First-principles data

Task: estimate the SevenNet-l3i5 (machine-learned potential) result for CeB$_6$ (space group Pm$\bar{3}$m, no. 221) (+1% strain along the [111] axis, no transverse cell relaxation).
Answer: strain energy per atom 0.773 meV per atom and stress along the uniaxial loading direction (positive for tension) 2.465 GPa